PBEsol+D3(BJ) predicts that Zn3S2Te (#186) has an effective mass of electrons of 0.13 m0. DFT (LDA) gives Cu2CdCl4 (P-42m) an effective mass of electrons of 0.28 m0. DFT-PBEsol predicts that Cu2ZnI4 (I-42m) has an effective mass of electrons of 0.21 m0. DFT (LDA) predicts that Pb7S2Se3Te2 (#160) has an effective mass of electrons of 0.45 m0.